First-principles data

Calculations on cyclo[C(CHCH)CHCHCHCHCH] adsorbed on Ru(10-11) with rev-vdW-DF2 yield a smallest bond length between C of the adsorbate and Ru of the surface of 2.06 Å and a d_max(C-C) within the adsorbate of 1.46 Å.
Calculations on CO2 on an initially clean (110) surface of RuAl (coverage 1.00 per nm², intact) with rev-vdW-DF2 yield a shortest C_ads–Ru_surf bond distance of 2.04 Å.